Computed values

We ran r2SCAN on a neutral bismuth-on-antimony antisite (Bi(Sb)) in a sheet of SnBiSbTe₄ (28-atom cell, chemical potentials of the pure elements) (remark: doubtful: it includes the strain energy of another functional's geometry) and found that its formation enthalpy is -0.4 eV. When a neutral vacancy on the hydrogen sublattice (V(H)) (site 1 of 2) in LiH₂N in C2 (32-atom cell, chemical potentials of the pure elements) is calculated with LDA (remark: doubtful: it includes the strain energy of another functional's geometry), the formation enthalpy is 2.9 eV. When a neutral vacancy on the titanium sublattice (V(Ti)) (site 2 of 4) in ZrTi₇N₄ in Amm2 (24-atom cell, chemical potentials of the pure elements) is calculated with SevenNet-l3i5 (machine-learned potential), the formation enthalpy is 2.8 eV. We ran r2SCAN on a neutral tantalum-on-molybdenum antisite (Ta(Mo)) (14-fold site) in Ta₃WMo₂ in Amm2 (36-atom cell, chemical potentials of the pure elements) and found that its formation enthalpy is 0.0 eV. When a neutral Y vacancy in YSc2InN4 in R3m (32-atom cell, from the pure elements) is calculated with PBE+rVV10L (remark: doubtful: it includes the strain energy of another functional's geometry), the formation enthalpy is 8.2 eV. When a neutral titanium-on-zirconium antisite (Ti(Zr)) in HfTiZr₂O₈ in I4̄2m (24-atom cell, chemical potentials of the pure elements) is calculated with RPBE (remark: doubtful: it includes the strain energy of another functional's geometry), the formation enthalpy is 1.1 eV. When a neutral vacancy on the oxygen sublattice (V(O)) (next to 2 Nb) in K₂TaNbO₆ in P4/mmm (30-atom cell, chemical potentials of the pure elements) is calculated with SevenNet-l3i5 (machine-learned potential), the formation enthalpy is 4.8 eV. When a neutral vacancy on the phosphorus sublattice (V(P)) (site 2 of 2) in In₅P₂AsSb₂ in Cm (30-atom cell, chemical potentials of the pure elements) is calculated with r²SCAN+D3(BJ) (remark: doubtful: it includes the strain energy of another functional's geometry), the formation enthalpy is 2.7 eV. When a neutral germanium-on-silicon antisite (Ge(Si)) (site 4 of 4) in GeSi₂ in P1̄ (24-atom cell, Ge-rich growth conditions) is calculated with PBE, the formation enthalpy is 0.1 eV. When a neutral O interstitial in LiTi2O4 in I41/amd (28-atom cell, from the pure elements) is calculated with PBEsol, the formation enthalpy is -0.4 eV. When a neutral vacancy on the molybdenum sublattice (V(Mo)) in MoFe₃ in P6₃/mmc (24-atom cell, Mo-rich growth conditions) is calculated with PET-OMat-S (machine-learned potential), the formation enthalpy is 3.1 eV. We ran r2SCAN on a neutral vacancy on the magnesium sublattice (V(Mg)) in MgAlB₄ in Immm (24-atom cell, chemical potentials of the pure elements) and found that its formation enthalpy is 2.1 eV.